First-principles data

Q: What does a mean-field microkinetic model on r2SCAN+rVV10//rev-vdW-DF2 (worse than guessing on published processes) give for thermal Mo ALD on Mo(321) using sequential pulses of CpMo(CO)2(NO), O2 and H2 (doses: 10 Pa for 2 s then 100 Pa for 10 s then 100 Pa for 10 s, with 5 s purges) (remark: this model missed its lab check; every site acts as a step edge in the model; the model has no sink for the precursor's carbon, so any that stays limits growth; saturation is unsure, as dense layers rebuild the surface; no growth of Mo, with solid MoO2 favoured; that may be false, as this functional puts deposition too far uphill; the cycles swing, perhaps falsely, and their mean is taken)?
A: The net Mo GPC at 200 °C is 0.066 atoms/nm².